Computed values

monoclinic Y4Ni4Ga (space group C2/m) by SevenNet-0 (machine-learned potential) → formation energy -0.52 eV/atom
monoclinic C2H9N4O4P (space group Cc) by optB88-vdW (remark: doubtful: it includes the strain energy of another functional's geometry) → formation energy -0.84 eV/atom
In5N3As2 (space group C2) by hybrid DFT (HSE06) (remark: doubtful: it includes the strain energy of another functional's geometry) → formation energy 0.04 eV/atom
tetragonal Pb2CdO3 (space group I4/mmm) by DFT (LDA) (remark: doubtful: it includes the strain energy of another functional's geometry) → formation energy -1.18 eV/atom
orthorhombic Ti5W (space group Amm2) by hybrid DFT (HSE06) (remark: doubtful: it includes the strain energy of another functional's geometry) → formation energy 0.10 eV/atom
tetragonal RbKSc2As2O (space group I4mm) by DFT (r2SCAN) → formation energy -1.72 eV/atom
tetragonal CaV2In4 (space group I4/mmm) by PET-OMat-S (machine-learned potential) (remark: not the ground state) → formation energy -0.02 eV/atom
tetragonal MnNi5Al (space group P4/mmm) by DFT (LDA) (remark: not the ground state; doubtful: it includes the strain energy of another functional's geometry) → formation energy -0.02 eV/atom
tetragonal ordered Sr0.5Ca0.5Ni4Sn2 (space group I422) by hybrid DFT (HSE06) (remark: doubtful: it includes the strain energy of another functional's geometry) → formation energy -0.35 eV/atom
orthorhombic ordered HfS0.5Se0.5Te (space group Pmm2) by DFT (r2SCAN) → formation energy -1.13 eV/atom
cubic LiHfRhGe (space group F-43m) by RPA@r²SCAN (remark: doubtful: it includes the strain energy of another functional's geometry) → formation energy -0.74 eV/atom
tetragonal LuCuSb2 (space group P4/nmm) by DFT (r2SCAN) → formation energy -0.57 eV/atom
rhombohedral ordered InTe0.5Se0.25S0.25 (space group R3m) by r²SCAN+D3(BJ) → formation energy -0.55 eV/atom
tetragonal Na2MnSnS4 (space group I-4) by DFT (r2SCAN) → formation energy -1.04 eV/atom
orthorhombic YZnGa (space group Imm2) by DFT (PBEsol) → formation energy -0.60 eV/atom
trigonal AgCu4In3 (space group P3m1) by DFT (r2SCAN) → formation energy 0.22 eV/atom